## Y3GaAl3P7 in R3m, on the lattice of In3GaAl3P7
HSE06 results
computed minimum vertical band gap: 1.899 eV

## Ti₂ZnN (titanium zinc nitride) in No. 166, +0.8% uniaxial strain along [1-100]
r2SCAN results
length of lattice vector c: 19.93 Å
density ρ: 5.585 g/cm³
average nearest-neighbor distance ⟨dNN⟩: 2.252 Å
shortest Ti nearest-neighbour distance: 2.074 Å
largest Ti–ligand distance in the first coordination shell: 2.084 Å
mean ε_trans: -0.191 %

## Ba₂CdAs₂ (barium cadmium arsenide) in No. 72, +1.5% shear strain between [001] and [010]
PBEsol results
energy difference ΔE with respect to the unstrained lattice: 0.309 meV atom⁻¹
stress in shear: 0.207 GPa

## PtCu6 in R-3
PBEsol results
min. optical phonon freq. at Γ (imag. as negative): 118.8 cm^-1